At the SevenNet-0 (machine-learned potential) level, NbVO4 (space group Cmcm) shows a volume of 13.9 A^3/atom.